{"formula": "half-Heusler RuZrSb", "case": "neutral zirconium-site vacancy, Zr-rich", "xc": "r²SCAN", "formation enthalpy [eV]": 2.27}